Computed values

We ran r²SCAN with semicore states on an O atom (bonded to 4 In at 2.12 to 2.27 Å) (the higher in coupling of 2 such) in amorphous In-Ga-Zn oxide (In:Ga:Zn = 10:1:1) (defect-free, quenched sample 7) (remark: such values missed their lab check; a learned potential made the glass) and found that its quadrupole coupling C_Q of ¹⁷O is -2.07 MHz.

When an O atom (bonded to 1 In and 2 Ga; 3.10 Å from the defect) (the lower in coupling of 2 such) at an O vacancy (charge 0; the missing O was bonded to 2 In and 1 Ga; nearest metals Ga at 1.4 Å, In at 2.1 Å, In at 2.5 Å, Ga at 2.9 Å and Ga at 3.3 Å) in amorphous In-Ga oxide (In:Ga = 1:2) is calculated with r2SCAN meta-GGA (remark: such values missed their lab check; a learned potential made the glass), the quadrupole coupling C_Q of ¹⁷O is 3.55 MHz and the field-gradient asymmetry η is 0.67.

We ran r2SCAN meta-GGA on an O atom (bonded to 2 Ga and 1 Zn; 2.85 Å from the defect) at an O vacancy (charge 0; the missing O was bonded to 2 Ga and 1 Zn; nearest metals Ga at 1.4 Å, Ga at 1.5 Å, Zn at 2.1 Å, Zn at 3.1 Å and Ga at 3.1 Å) in amorphous Ga-Zn oxide (Ga:Zn = 2:1) (remark: such values missed their lab check; a learned potential made the glass) and found that its quadrupole coupling C_Q of ¹⁷O is 5.14 MHz and its field-gradient asymmetry η is 0.72.

When an O atom (bonded to 2 In and 2 Zn; 3.21 Å from the defect) at interstitial H (charge -1; as a hydroxyl; nearest metals Zn at 2.4 Å, Zn at 2.4 Å, Zn at 2.7 Å, Zn at 2.8 Å and Zn at 2.9 Å) in amorphous indium-zinc oxide (1:3 In:Zn) is calculated with HSE06 on r²SCAN geometries (remark: such values missed their lab check; a learned potential made the glass; it may ionize in a larger cell; metals trap two of the electrons, and in HSE06 such forms are almost never as stable as charge +1; includes a lasting rearrangement of the glass), the quadrupole coupling C_Q of ¹⁷O is -2.27 MHz.